Q: What does optB88-vdW//r2SCAN+rVV10 give for the reaction O-[C6H15Si]* + HfCl4 → O-HfCl3* + [C6H15Si]Cl at a full inhibitor layer of butyl(dimethylamino)dimethylsilane (bound by SiMe2(nBu)(NMe2) + H* → SiC6H15* + C2H7N; 2.1 per nm²) on a-SiO2 with an OH site density of 4.1 sites/nm² (A = 1.45 nm² per cell) (remark: not checked against measurements; one patch of a glass that a learned potential made; the slab has a lower form)?
A: The ΔETS (vs. separated reactants) is 1.19 eV, the activation barrier relative to the adsorbed state is 2.08 eV, the final-state energy with products adsorbed, relative to reactants at infinite separation is 0.42 eV and the net reaction energy with reactants and products at infinite separation is 0.99 eV.